Simulation summary

LaYSi₂O₇ (space group C2/m), C2 ordering, 67% unlike pairs; HSE06+BSE (remark: doubtful); E_b (lowest direct exciton): 0.864 eV; refractive index at λ = 589 nm from the Bethe–Salpeter equation: 1.817
MnIr₄Ge₆ (space group I4̄2m); HSE06 (remark: not the ground state); mean atomic volume: 17.1 Å³/atom
Ba₂SnTeS₆ (space group Pmn2₁); M05-2X; calculated electronic band gap: 3.43 eV
Sn2CdBi2 (space group I4/mmm); LDA; D(E) averaged from about 0.2 eV below to about 0.2 eV above E_F: 0.515 states/eV per atom
AuGaS₂ (space group I4̄2d); PBEsol; formation enthalpy: -0.38 eV/atom
CrPd₆In (space group P4/mmm); PBEsol; mean atomic volume: 14.9 Å³/atom
HfTa₂VC₃ (space group R3m), +2% equibiaxial strain in (0001); MACE-MPA-0 (machine-learned potential); mean atomic volume: 12.4 Å³/atom
Ga₂Al₄P₃Sb₃ (space group P4̄m2), biaxially strained by -3.6% in the (001) plane, cell otherwise fixed; PBEsol (remark: doubtful: the gap is so narrow that the bands may be inverted); conduction-band effective mass: 0.26 m0
BaAl₂ZrO₆ (space group R3̄); HSE06+BSE; E_b (lowest direct exciton): 0.812 eV; lowest dipole-allowed exciton energy: 4.789 eV; onset energy of strong light absorption (abs. coeff. 10/μm): 4.757 eV; reflectance R at λ = 589 nm: 9.723 %; n at 589 nm: 1.906
H₈N₂ClF (space group F4̄3m), pressurized to 2.5 GPa; MS2; mean atomic volume: 7.4 Å³/atom
Sc₃Ga (space group P6₃/mmc); TPSS; D(E) averaged from about 0.2 eV below to about 0.2 eV above E_F: 1.690 states/eV per atom
Co5Cu2Ti7 (space group P4/mmm), on the lattice of Co5Cu2Al7; BEEF-vdW; D(E) averaged from about 0.4 eV below to about 0.4 eV above E_F: 1.144 states/eV per atom